Simulation summary

4H-carborundum, Mg_Si, 4H polytype, charge -1, spin 1/2, on the quasi-cubic site of Si, about Cs symmetry, nucleus: C with 4 Si at 1.87 to 1.90 Å, 5.92 Å from the atom with the most spin, mean of 2 alike; PBEsol on HSE06 geometries (remark: a mean over unlike nuclei or directions); ¹³C Fermi contact term a 2.07 MHz; dipolar ¹³C hyperfine coupling constant T (A∥ = a_iso + 2T) 3.34 MHz; Voronoi spin population of the atom 0.029 electrons